First-principles data

Formula  Symmetry  System  Theory  Remark  Result
Li atom dissolved interstitially in amorphous HfSiO4  -  charge +1, mean over cells' lowest sites  DFT (r2SCAN)  this method missed its lab check; a learned potential made the glass  nearest-neighbor distance of Li 1.97 angstrom
third intermediate in the aqueous cleavage of the Si-P bond of SiF3-PH2 (a cluster model of phosphorus-doped silicon) by HF  -  3 further explicit waters, etchant at 1 mol/L, associative path; at this point: adduct  ωB97M-V/SMD//B3LYP-D4  -  Si-P Wiberg bond order (bond to the leaving group) 0.43; IAO charge on the central Si atom 1.92 e; intrinsic atomic orbital (IAO) charge of the departing phosphorus 0.23 e; Wiberg index of the Si–O bond just formed 0.45
wurtzite AlN  P63mc  Cr on Al's site, charge -1, 4 unpaired electrons  hybrid DFT (HSE06)  -  distance between Cr and its nearest N neighbour 2.02 angstrom; Cr–N stretching force constant for the nearest N atom 8.9 eV/Å²; Cr–N distance (2nd to 4th nearest N atoms) 2.06 angstrom; radial force constant kr between Cr and each of the 2nd to 4th closest neighbouring N atoms 4.9 eV/Å²
an isolated pair of neutral Lu and Hg atoms  -  lowest electronic state found, head-on collision, by centre-of-mass energy  scalar-relativistic Hartree-Fock  not checked against measurements  r_min at 1000 eV 0.769 angstrom; r_min at 3000 eV 0.583 angstrom
SiH2I2 adsorbed on Si-terminated IrSi(011) (axes b < a < c) precovered with 2.5 CH2CHCH2 per nm²  -  1.57 nm² cell  rev-vdW-DF2  this method missed its lab check on clean surfaces; it may split as it lands  adsorbate binding energy (negative = attractive) -0.46 eV
C on O's site with added H near the interface of amorphous Al2O3 on amorphous In3GaZn2O8  -  2.3 Å into the amorphous In3GaZn2O8 from interface 1  hybrid DFT (HSE06)  one site in one model; its depth differs with its charge  total spin magnetisation in charge state +4 1 μB; largest Hirshfeld atomic magnetic moment, on C, in charge state +4 0.23 μB
GaMe3 adsorbed on Pt(111), with a quarter layer of O in fcc hollows (2×2)  -  coverage 0.94 per nm², reacted: split into GaCH3 (on O and Pt), CH3 (on O) and CH3 (on Pt), 2 Ga-C bonds opened  r2SCAN+rVV10  not checked against measurements; other products may be lower  reactive adsorption energy E_ads vs. gas-phase adsorbate (more negative = stronger binding) -3.84 eV
the reaction NiCl2(g) + H2O(g) → Ni(s) + 1/2 O2(g) + 2 HCl(g)  -  -  optB88-vdW//rev-vdW-DF2  this method missed its lab check, putting depositions too far uphill  reaction energy (electronic) 1.11 eV; reaction free energy at 200 °C with each gas at 1 bar 0.82 eV; reaction free energy at 300 °C with each gas at 1 bar 0.79 eV; reaction free energy at 400 °C with each gas at 1 bar 0.76 eV
Zn adatom on Ru(0001) precovered with 15.7 Zn atoms per nm²  -  1.59 nm² cell  optB88-vdW//rev-vdW-DF2  the same calculation in rev-vdW-DF2 missed its lab check on clean surfaces; the clean surface's cell may differ in width  adsorption energy difference from the bare surface (positive if weaker) 1.04 eV
OH-terminated SiO2(101) (α-cristobalite, single silanols, 4.9 OH nm⁻²)  -  etch step (*CH2)(*O)2SiF + HF(g) + NH3(g) → (*CH2)(*O)SiF2 + *OH + NH3(g) (HF breaking the Si-O back bond, with NH3 as the proton's relay; CH2 in place of one of the site's O neighbours), 1.63 nm² cell  RPBE//r2SCAN+rVV10  r2SCAN+rVV10 missed its lab check on barriers; a higher saddle may lie on the way  reverse activation energy relative to the adsorbed products 0.04 eV
Au_1 on clean RuO2(110)  -  -  r2SCAN+rVV10  this method missed its lab check on barriers; the slab's magnetism may be an artefact  adatom migration barrier for hopping in the most favorable direction 0.325 eV
Mo2C  Pbcn, No. 60  diffusion of interstitial Ag, axes a < c < b  DFT (r2SCAN)  -  QB(Ag, TS) from Bader charge analysis -0.24 e; magnetic moment of Ag at the transition state 0 μB; relaxation volume at the saddle point 18.8 Å3; shortest Ag-Mo interatomic distance at the saddle point 2.36 angstrom; shortest Ag-C interatomic distance at the saddle point 2.68 angstrom
amorphous InGaZnO4 (cooled at 3 K/ps)  -  Ga atom (bonded to 5 O; 3.49 Å from the defect) at an O vacancy with one H 2.9 Å away (charge -1; as H on metal; the missing O was bonded to 3 In; the metals nearest to the vacant site are In at 1.9 Å, In at 1.9 Å, In at 2.0 Å, Zn at 2.9 Å and Ga at 3.5 Å)  DFT (r2SCAN)  not checked against measurements; a learned potential made the glass; metals trap two of the electrons, and in HSE06 such forms are almost never as stable as charge +1; includes a lasting rearrangement of the glass; without the cell's charged background, about 0.2 eV higher per unit of positive charge; with the core hole its sign may differ  Ga 1s binding energy shift without final-state effects, relative to the Ga average in the defect-free film 0.15 eV; change in the atom's initial-state Ga 1s binding energy on introducing the defect -0.08 eV
3C-SiC  -  B–N defect pair (B_C–N_C), 3C polytype, charge +1, spin 1/2, about Cs symmetry, nucleus: Si with 4 C at 1.88 to 1.90 Å, 4.76 Å from the atom with the most spin, mean of 2 alike  PBEsol on HSE06 geometries  -  net unpaired spin inside the atomic Voronoi polyhedron 0.011 electrons
clean Ge(001) 2×1  -  reaction Si2Cl6(g) → Si2Cl5* + Cl* (dissociative adsorption; the two halves go to facing atoms of two dimer rows) at whichever two nearby dimer atoms give the lowest path (bare Ge and bare Ge), 2.56 nm² cell  HSE06-D3(BJ)//r2SCAN+rVV10  r2SCAN+rVV10 missed its lab check on barriers  Ea (relative to the path's starting point) 0.15 eV; transition state energy with respect to the isolated reactants -0.76 eV; reverse reaction barrier 1.02 eV; effective energy barrier (largest climb from any state to any later state on the path) 0.15 eV
hexagonal La2O3  P-3m1, No. 164  Sr–vacancy defect pair (Sr_La–V_O), charge +1, on the O site with 4 La at 2.37 to 2.45 Å, atom: O with 5 La at 2.63 to 2.78 Å and 1 Sr at 2.68 Å, 2.7 Å from the defect  HSE06 ΔSCF on r2SCAN geometries  such values missed their lab check  O 1s binding energy shift with respect to the corresponding site in the pristine bulk -0.02 eV; O 1s BE shift referenced to the mean over O sites in the pristine host -0.28 eV
gaseous Si(CH2Ph)F3  -  name: (benzyl)trifluorosilane  binary-encounter-Bethe (BEB) theory on G0W0 levels//ωB97X-D3(BJ)  not checked against measurements  total electron ionization cross section at 10 eV 0.222 Å²; total electron ionization cross section at 12 eV 0.878 Å²; total electron ionization cross section at 15 eV 2.44 Å²; total electron ionization cross section at 20 eV 6.41 Å²; total electron ionization cross section at 30 eV 13.3 Å²; total electron ionization cross section at 50 eV 19.5 Å²
clean ZnO(10-10) surface (wurtzite, B4)  -  reaction SiH2(NEt2)2 → SiH2(NEt2)* + NEt2* (dissociative adsorption), 1.34 nm² cell  transition-state theory on HSE06-D3(BJ)//r2SCAN+rVV10  r2SCAN+rVV10 missed its lab check on barriers; a higher saddle may lie on the way; crowded by its periodic images; the saddle may be that of another motion  lg(k/s⁻¹), adsorbed state → TS, at 100 °C -0.5; lg(k/s⁻¹), adsorbed state → TS, at 200 °C 2.4; lg(k/s⁻¹), adsorbed state → TS, at 300 °C 4.3; lg(k/s⁻¹), adsorbed state → TS, at 400 °C 5.6
HfZrO4  Pc, No. 7  Al–Ta defect pair (Al_Zr–Ta_Hf), polar orthorhombic phase, Hf and Zr in alternate (001) planes, charge +1, spin 1/2, about C1 symmetry, nucleus: Al with 6 O at 1.92 to 1.98 Å, part of the defect, 1.96 Å from the atom with the most spin  DD-PBE0 on HSE06 geometries  a lower, rearranged state exists; the isotropic part lacks core polarization  isotropic hyperfine parameter a for ²⁷Al -24.7 MHz; ²⁷Al anisotropic hyperfine constant b (A∥ = a + 2b) 0.95 MHz
Al2O3 on GaN(0001)  -  interstitial H (charge -1; 3.3 Å into the amorphous Al2O3 from the interface at the Ga face (0001) of GaN; nearest its centre are H at 0.0 Å, Al at 1.6 Å and Al at 1.7 Å) in a stack  PBEsol on HSE06 geometries  atoms' shifts narrowly missed their lab check; one small model of the interface; the glass has partly ordered; includes a wider rearrangement of the stack  change in initial-state Al 2p binding energy caused by the defect at one atom 2.5 Å from its centre -0.15 eV; initial-state ΔBE(O 1s) due to the defect (single atom, lower ΔBE of 2 site types 2.6 Å from defect center) 0.11 eV; defect-induced O 1s core-level binding energy shift (initial-state approximation, single atom at 2.6 Å from the defect centre, higher-valued of 2 groups there) 0.24 eV; change in initial-state Al 2p binding energy caused by the defect at one atom 2.8 Å from its centre -0.20 eV; initial-state ΔBE(Al 2p) due to the defect (single atom, lower ΔBE of 2 site types 2.9 Å from defect center) -0.39 eV; defect-induced Al 2p core-level binding energy shift (initial-state approximation, single atom at 2.9 Å from the defect centre, higher-valued of 2 groups there) -0.15 eV
amorphous Al2O3 on single-layer MoS2  -  O atom (bonded to 3 Al at 1.81 to 1.92 Å; 2.6 Å from the defect's centre; 3.2 Å into the amorphous Al2O3 from the interface) at an O dangling bond (backed by two Al) with F in place of the O (charge 0; 2.0 Å into the amorphous Al2O3 from the interface) in a stack  r2SCAN ΔSCF on HSE06+D3(BJ) geometries  atoms' shifts narrowly missed their lab check; one small model of the interface  ΔBE(O 1s) vs. the interior mean of defect-free amorphous Al2O3 -0.90 eV
gaseous Hf(NMe2)3  -  name: tris(dimethylamido)hafnium  G0W0@ωB97X-D3(BJ)//ωB97X-D3(BJ)  not checked against measurements  EB of occupied level 13 (numbered from the HOMO, degenerate levels grouped) 26.9 eV; EB of occupied level 14 (numbered from the HOMO, degenerate levels grouped) 39.0 eV; EB of occupied level 15 (numbered from the HOMO, degenerate levels grouped) 39.3 eV
H_O (one H on an O site) in amorphous Al-Sn-Zn oxide with Al:Sn:Zn = 1:2:4  -  mean over sites  r2SCAN + transition-state theory  a learned potential made the glass; not checked against measurements  log10 rate constant (s⁻¹) at 100 °C for transfer of H from metal to oxygen forming OH, lowest-barrier path, charge state +1 -1.5; log10 rate constant (s⁻¹) at 250 °C for transfer of H from metal to oxygen forming OH, lowest-barrier path, charge state +1 2.7; log10 rate constant (s⁻¹) at 400 °C for transfer of H from metal to oxygen forming OH, lowest-barrier path, charge state +1 5.2
Ta2AlC  P63/mmc  N trapped at a vacancy of Ta, N next to 3 Al and 1 Ta, including the vacancy's formation, N taken from NH3 with release of H2, removed Ta referred to the pure element  DFT (r2SCAN)  not checked against measurements; a site further from the vacancy may bind it more  solution energy without ZPE correction 3.41 eV; ZPE-corrected solution energy 3.00 eV